First-principles data

r2SCAN predicts that HfZn in Cmcm has an imaginary dielectric function ε2 (interband only) at 3 eV of 8.1 and an imaginary dielectric function ε2 (interband only) at 5 eV of 9.8. r2SCAN gives ScMgRh2 in P4/mmm an imaginary dielectric function ε2 (interband only) at 0.5 eV of 17, an imaginary dielectric function ε2 (interband only) at 0.75 eV of 54, an imaginary dielectric function ε2 (interband only) at 1 eV of 32, an imaginary dielectric function ε2 (interband only) at 1.25 eV of 24, an imaginary dielectric function ε2 (interband only) at 1.5 eV of 19 and an imaginary dielectric function ε2 (interband only) at 2 eV of 13. r2SCAN predicts that ZrSi in Pnma has an imaginary dielectric function ε2 (interband only) at 0.5 eV of 72, an imaginary dielectric function ε2 (interband only) at 0.75 eV of 48, an imaginary dielectric function ε2 (interband only) at 1 eV of 39, an imaginary dielectric function ε2 (interband only) at 1.25 eV of 30, an imaginary dielectric function ε2 (interband only) at 1.5 eV of 24 and an imaginary dielectric function ε2 (interband only) at 2 eV of 19. r2SCAN predicts that CrAl4 in I4/m has an imaginary dielectric function ε2 (interband only) at 0.5 eV of 64, an imaginary dielectric function ε2 (interband only) at 0.75 eV of 60, an imaginary dielectric function ε2 (interband only) at 1 eV of 71, an imaginary dielectric function ε2 (interband only) at 1.25 eV of 58, an imaginary dielectric function ε2 (interband only) at 1.5 eV of 44 and an imaginary dielectric function ε2 (interband only) at 2 eV of 34. r2SCAN predicts that La4Mg in I4/mmm has an imaginary dielectric function ε2 (interband only) at 3 eV of 9.0 and an imaginary dielectric function ε2 (interband only) at 5 eV of 3.1. r2SCAN gives HfAg in P4/nmm an imaginary dielectric function ε2 (interband only) at 3 eV of 22 and an imaginary dielectric function ε2 (interband only) at 5 eV of 5.4. r2SCAN gives Ti5Ir4Ga in P4/mmm an imaginary dielectric function ε2 (interband only) at 0.5 eV of 94, an imaginary dielectric function ε2 (interband only) at 0.75 eV of 51, an imaginary dielectric function ε2 (interband only) at 1 eV of 34, an imaginary dielectric function ε2 (interband only) at 1.25 eV of 27, an imaginary dielectric function ε2 (interband only) at 1.5 eV of 19 and an imaginary dielectric function ε2 (interband only) at 2 eV of 14. r2SCAN gives LaIrPtGe2 in P4/nmm an imaginary dielectric function ε2 (interband only) at 0.5 eV of 29, an imaginary dielectric function ε2 (interband only) at 0.75 eV of 34, an imaginary dielectric function ε2 (interband only) at 1 eV of 28, an imaginary dielectric function ε2 (interband only) at 1.25 eV of 28, an imaginary dielectric function ε2 (interband only) at 1.5 eV of 22 and an imaginary dielectric function ε2 (interband only) at 2 eV of 14. r2SCAN predicts that Mg8InGa2 in C2/m has an imaginary dielectric function ε2 (interband only) at 0.5 eV of 58, an imaginary dielectric function ε2 (interband only) at 0.75 eV of 36, an imaginary dielectric function ε2 (interband only) at 1 eV of 51, an imaginary dielectric function ε2 (interband only) at 1.25 eV of 60, an imaginary dielectric function ε2 (interband only) at 1.5 eV of 55 and an imaginary dielectric function ε2 (interband only) at 2 eV of 34. r2SCAN predicts that Nb2CuAs in P2_1/m has an imaginary dielectric function ε2 (interband only) at 0.5 eV of 78, an imaginary dielectric function ε2 (interband only) at 0.75 eV of 52, an imaginary dielectric function ε2 (interband only) at 1 eV of 36, an imaginary dielectric function ε2 (interband only) at 1.25 eV of 29, an imaginary dielectric function ε2 (interband only) at 1.5 eV of 27 and an imaginary dielectric function ε2 (interband only) at 2 eV of 23. r2SCAN gives hexagonal NbSi2 an imaginary dielectric function ε2 (interband only) at 0.5 eV of 37, an imaginary dielectric function ε2 (interband only) at 0.75 eV of 11, an imaginary dielectric function ε2 (interband only) at 1 eV of 11, an imaginary dielectric function ε2 (interband only) at 1.25 eV of 13, an imaginary dielectric function ε2 (interband only) at 1.5 eV of 17 and an imaginary dielectric function ε2 (interband only) at 2 eV of 17. r2SCAN gives Y2Ir2Zn in C2/c an imaginary dielectric function ε2 (interband only) at 0.5 eV of 47, an imaginary dielectric function ε2 (interband only) at 0.75 eV of 34, an imaginary dielectric function ε2 (interband only) at 1 eV of 33, an imaginary dielectric function ε2 (interband only) at 1.25 eV of 27, an imaginary dielectric function ε2 (interband only) at 1.5 eV of 25 and an imaginary dielectric function ε2 (interband only) at 2 eV of 18. r2SCAN gives Ni3Cu in Cmmm an imaginary dielectric function ε2 (interband only) at 0.5 eV of 67, an imaginary dielectric function ε2 (interband only) at 0.75 eV of 37, an imaginary dielectric function ε2 (interband only) at 1 eV of 33, an imaginary dielectric function ε2 (interband only) at 1.25 eV of 27, an imaginary dielectric function ε2 (interband only) at 1.5 eV of 21 and an imaginary dielectric function ε2 (interband only) at 2 eV of 16. r2SCAN gives YPd8Zn2 in C2/m an imaginary dielectric function ε2 (interband only) at 0.5 eV of 73, an imaginary dielectric function ε2 (interband only) at 0.75 eV of 50, an imaginary dielectric function ε2 (interband only) at 1 eV of 39, an imaginary dielectric function ε2 (interband only) at 1.25 eV of 32, an imaginary dielectric function ε2 (interband only) at 1.5 eV of 28 and an imaginary dielectric function ε2 (interband only) at 2 eV of 22. r2SCAN predicts that Sr3MgRh3 in Cmcm has an imaginary dielectric function ε2 (interband only) at 0.5 eV of 37, an imaginary dielectric function ε2 (interband only) at 0.75 eV of 35, an imaginary dielectric function ε2 (interband only) at 1 eV of 23, an imaginary dielectric function ε2 (interband only) at 1.25 eV of 22, an imaginary dielectric function ε2 (interband only) at 1.5 eV of 20 and an imaginary dielectric function ε2 (interband only) at 2 eV of 16. r2SCAN predicts that Zr6MoZn5 in Cmmm has an imaginary dielectric function ε2 (interband only) at 0.5 eV of 47, an imaginary dielectric function ε2 (interband only) at 0.75 eV of 33, an imaginary dielectric function ε2 (interband only) at 1 eV of 30, an imaginary dielectric function ε2 (interband only) at 1.25 eV of 28, an imaginary dielectric function ε2 (interband only) at 1.5 eV of 25 and an imaginary dielectric function ε2 (interband only) at 2 eV of 26. r2SCAN predicts that KPt2Pb2 in C2/m has an imaginary dielectric function ε2 (interband only) at 3 eV of 6.9 and an imaginary dielectric function ε2 (interband only) at 5 eV of 5.1. r2SCAN gives CaCu9Ge4 in I4/mcm an imaginary dielectric function ε2 (interband only) at 3 eV of 12 and an imaginary dielectric function ε2 (interband only) at 5 eV of 6.9. r2SCAN predicts that TmRh3C in Pm-3m has an imaginary dielectric function ε2 (interband only) at 3 eV of 16 and an imaginary dielectric function ε2 (interband only) at 5 eV of 12. r2SCAN gives Ta4NbRu3 in P4/mmm an imaginary dielectric function ε2 (interband only) at 0.5 eV of 61, an imaginary dielectric function ε2 (interband only) at 0.75 eV of 49, an imaginary dielectric function ε2 (interband only) at 1 eV of 39, an imaginary dielectric function ε2 (interband only) at 1.25 eV of 34, an imaginary dielectric function ε2 (interband only) at 1.5 eV of 33 and an imaginary dielectric function ε2 (interband only) at 2 eV of 45. r2SCAN gives Hf3Zr2Sb2 in C2/m an imaginary dielectric function ε2 (interband only) at 3 eV of 13 and an imaginary dielectric function ε2 (interband only) at 5 eV of 10. r2SCAN predicts that SrCa2Ag2 in I4/mmm has an imaginary dielectric function ε2 (interband only) at 3 eV of 2.0 and an imaginary dielectric function ε2 (interband only) at 5 eV of 2.7. r2SCAN gives MnNi6In in P4/mmm an imaginary dielectric function ε2 (interband only) at 3 eV of 12 and an imaginary dielectric function ε2 (interband only) at 5 eV of 7.9. r2SCAN predicts that Ba3In2Sn4 in C2/m has an imaginary dielectric function ε2 (interband only) at 0.5 eV of 15, an imaginary dielectric function ε2 (interband only) at 0.75 eV of 17, an imaginary dielectric function ε2 (interband only) at 1 eV of 21, an imaginary dielectric function ε2 (interband only) at 1.25 eV of 21, an imaginary dielectric function ε2 (interband only) at 1.5 eV of 18 and an imaginary dielectric function ε2 (interband only) at 2 eV of 22.